Simulation summary

Formula, Symmetry, Case, Functional, Remark, Result
hexagonal Mg6CoSn2, "P-62m, no. 189", "Cu_Mg (13-fold site), substitution level 1/18", r2SCAN+rVV10, -, substitution energy 0.8 eV
Sr2ZrTiO6, I4/m, "neutral Ti-on-Sr antisite, 30-atom cell, from the pure elements", r²SCAN, -, formation energy 3.2 eV
monoclinic Na2ScSbTe4, "P2/m, no. 10", "Ti_Sb, substitution level 1/4", HSE06, doubtful, calculated widest gap near the Fermi level 1.605 eV; calculated gap between filled and empty levels 1.605 eV
cubic Rb3KH4, "Pm-3m, no. 221", "Va_H^{0} (next to 6 Rb), 32-atom supercell, referenced to the pure elements", PET-OMat-S+D3(BJ) (machine-learned potential), -, formation energy 1.0 eV
(100) orthorhombic ZnVO3 surface, "Pnma, no. 62", 5.1 Å slab, r²SCAN, -, largest spin moment on one atom 0.790 μB
TaNbC2, R3m, -, MS-PBEl, -, density of states within about 0.4 eV of the Fermi level 0.335 states/eV per atom
Mg2Au3Bi, P4/mmm, "(101) surface, 15.8 Å film", r²SCAN, -, density of states within about 0.2 eV of the Fermi level 0.370 states/eV per atom
YPd2Au8, C2/m, "(100) surface, 14.4 Å film", WC, -, density of states within about 0.2 eV of the Fermi level 0.367 states/eV per atom
monoclinic GeSiC, "Cm, no. 8", "Va_Si^{0} (next to 1 C), 36-atom simulation cell", GFN1-xTB (tight binding), -, density of states within about 0.4 eV of the Fermi level 0.167 states/eV per atom
monoclinic CsAsH2, "Cm, no. 8", -, PBEsol, without LO-TO splitting, highest zone-center phonon frequency 2036 cm-1
Ni6SiGe, Fm-3m, -, TM, -, volume 11 Å³/atom
AgBC4N4, P-43m, "Pt substituting for Ag, 1 in 4", HSE06, doubtful: it includes the strain energy of another functional's geometry, substitution energy 1.6 eV
monoclinic Ti6C5F, "C2/m, no. 12", "Va_C^{0} (site 3 of 3), 36-atom simulation cell", r2SCAN+rVV10, -, density of states within about 0.4 eV of the Fermi level 0.317 states/eV per atom
In3Ga4Ge2, P-62m, "(10-10) surface, 12.5 Å film", PBEsol, -, work function 4.2 eV
rhombohedral BiAsSe3, "R3m, no. 160", -, vdW-DF-C09, -, formation energy -0.3 eV/atom
CuCoS2, -, "(11-20) film, about 12 Å thick (on the ordered crystal's own axes), with Zn for the outermost Co", r²SCAN, -, work function 5.5 eV
(0001) rhombohedral Ni6Zn8Ga surface, "R-3, no. 148", 9.7 Å slab, HSE06, -, work function 4.0 eV
SrCaNI, R3m, "Sc substituting for Ca, 1 in 7", HSE06, doubtful, net spin moment of the cell 0.000 μB; largest spin moment on one atom 0.000 μB
tetragonal TaIr2Cu, "I4/mmm, no. 139", -, PET-MAD-S 1.6 (machine-learned potential), without LO-TO splitting, highest zone-center phonon frequency 185 cm-1
orthorhombic Y2Co2Zn, "Immm, no. 71", -, PBEsol, -, density of states within about 0.2 eV of the Fermi level 0.724 states/eV per atom; shear modulus (Hill average) 39.18 GPa; Young's modulus (Hill average) 104.0 GPa; Poisson's ratio (Hill average) 0.328; longitudinal speed of sound in a polycrystal 4.723 km/s; transverse speed of sound in a polycrystal 2.392 km/s
SrCa5S6, C2/m, "P substituting for S (site 2 of 2), 1 in 24", HSE06, -, calculated widest gap near the Fermi level 1.682 eV; calculated gap between filled and empty levels 1.268 eV; net spin moment of the cell 1 μB; largest spin moment on one atom 0.615 μB
(111) cubic Ti2Rh6B surface, "Fm-3m, no. 225", 4.5 Å slab, r²SCAN, -, density of states within about 0.2 eV of the Fermi level 1.262 states/eV per atom
(001) monoclinic PtCu3Zn surface, "C2/m, no. 12", 16.5 Å slab, vdW-DF-C09, -, density of states within about 0.2 eV of the Fermi level 0.340 states/eV per atom
monoclinic In2Ga5P4As3, "Cm, no. 8", "Va_In^{0} (site 1 of 2), 28-atom supercell, referenced to the pure elements", PET-OMAD-S+D3(BJ) (machine-learned potential), -, formation energy 3.4 eV
monoclinic Pb6S2Se3Te, "Pm, no. 6", "Ag_Pb (site 5 of 6), substitution level 1/12", HSE06, -, calculated widest gap near the Fermi level 0.800 eV; calculated gap between filled and empty levels 0.000 eV
Mg4RhNi, I422, "neutral Mg vacancy, 24-atom cell, from the pure elements", AM05, doubtful: it includes the strain energy of another functional's geometry, formation energy 2.3 eV
Zr3RuRh2, P-3m1, -, r²SCAN, -, lattice constant a 4.633 Å; lattice constant c 5.663 Å
(001) orthorhombic Hf2ZnC surface, "Cmcm, no. 63", 8.9 Å slab, PBEsol, -, work function 4.0 eV
hexagonal FeB2, "P63/mmc, no. 194", -, PBEsol, -, density of states within about 0.2 eV of the Fermi level 0.450 states/eV per atom
Bi3SbS6, -, "(110) film, about 8 Å thick (on the ordered crystal's own axes), with O for the outermost S", PBEsol, -, electron affinity 3.8 eV
epsilon-Fe5Al8, -, "Pb_Al (11-fold site), substitution level 1/16", HSE06, -, density of states within about 0.4 eV of the Fermi level 0.288 states/eV per atom; spin polarisation near the Fermi level -4.91 %; net spin moment of the cell 24.56 μB; largest spin moment on one atom 3.073 μB
(110) tetragonal Y4TaN5 surface, "I4, no. 79", 15.8 Å slab, HSEsol, -, density of states within about 0.2 eV of the Fermi level 0.316 states/eV per atom